Computed values

| Formula | Space group | Case | Theory | Remark | IP [eV] |
|---|---|---|---|---|---|
| ordered In₂S₁.₅Se₁.₅ | Pm, no. 6 | 2D slab, 1 layer thick | rVV10 | doubtful | 5.15 |